DFT results

| crystal | system | method | remark | result |
|---|---|---|---|---|
| interstitial H near the interface of amorphous SiO2 on amorphous InGaZnO4 | 5.7 Å into the amorphous SiO2 from interface 1, bonded to 1 O at charge +1, bonded to 1 Si at charge -1 | DFT-r2SCAN | one site in one model; a metastable level in HSE06; includes a wider rearrangement of the stack; its depth differs with its charge; the same calculation in HSE06 missed its lab check | 0/-1 trap level above the valence band edge of amorphous InGaZnO₄ 1.35 eV |
| vacant O site near the boundary between non-crystalline Al₂O₃ and non-crystalline InGaZnO₄ | distance from interface 2 into the amorphous Al₂O₃: 1.4 Å | TASK | one site in one model; a metastable level in HSE06; the same calculation in HSE06 missed its lab check | +1/0 trap level above the valence band edge of amorphous InGaZnO₄ 1.70 eV |